First-principles data

Experimentally, bulk PdTl2 (C16, I4/mcm) has a band gap of 0 eV (a metal, no gap). At the HSE06 hybrid DFT level, the (101) surface of PdTl2 (I4/mcm) (8.7 Å film) shows a computed energy band gap of 0.0 eV. At the GGA-PBEsol level, a film, in (110) orientation, of AuAg4 (≈9-Å-thick layer, film plane {210} in the underlying cubic frame) shows a computed energy band gap of 0.0 eV. At the mBEEF level, Co3Ni (Pmmn) shows a magnetic moment of 1.5 Bohr magnetons per atom. At the GGA-PBEsol level, tetragonal MnFe2Ni(110) (P4mm) (3.4 Å thin film) shows a largest on-site spin moment of 3.554 μB. According to HSE06 hybrid DFT, a neutral As vacancy (site 4 of 4) in HgGa4As4S (Cm) (30-atom cell) has a computed width of the largest electronic gap close to E_F of 0.628 eV and a computed gap between the highest occupied and lowest unoccupied levels of 0.000 eV. At the HSE06 hybrid DFT level, the (001) surface plane of monoclinic Mg5Ga2 (pentamagnesium digallide) (C2/c) (9.1 Å thin film) shows a vacuum work function of 3.7 eV. At the r2SCAN meta-GGA level, the (100) surface of Cd4HgSe5 (I-4m2) (4.3 Å film) shows an E_vac − E_CBM of 3.9 eV. According to r2SCAN meta-GGA, monoclinic La2Ir2Pt4Zn (C2/m) has a volume of 19 Å³/atom. At the r²SCAN0 level, a neutral As vacancy (site 2 of 5) in Al6As5Sb (Pm) (24-atom cell) (remark: doubtful: a missing or small moment may come from starting with too little spin, or none) shows a total spin magnetic moment of the cell of 0.000 μB and a largest on-site spin moment of 0.000 μB. At the r2SCAN meta-GGA level, a neutral Ge-on-Ru antisite defect in tetragonal YbRu2Ge2 (I4/mmm) (vs. pure elements, 25 atoms/cell) shows a formation enthalpy of 1.7 eV. At the HISS level, a sheet of HfSnPtS6 (P312) (1 layer) shows a valence band maximum below the vacuum level of 7.6 eV. At the r²SCAN-L level, monoclinic YTaSe4 (C2/c) (remark: doubtful: it includes the strain energy of another functional's geometry) shows a heat of formation of -1.2 eV per atom. At the r²SCAN+rVV10 level, tetragonal K2MnCl4Br2(101) (I4/mmm) (11.3 Å thin film) shows a magnetic moment of 0.3 Bohr magnetons per atom. According to GGA-PBEsol, monoclinic PdIr2Si2 (C2/m) has a density of states within about 0.4 eV of the Fermi energy of 0.448 states/eV per atom. At the GGA-PBEsol level, Ge substituting for Sn in tetragonal SrMg2SnSi (I4mm) (1-in-5 replacement) shows a density of states within about 0.4 eV of the Fermi energy of 0.367 states/eV per atom. According to GGA-PBEsol, a (001) film of MoIr2 (about 11 Å thick ({0001} on the underlying hexagonal axes), with Rh for the outermost Ir) has a computed energy band gap of 0.0 eV.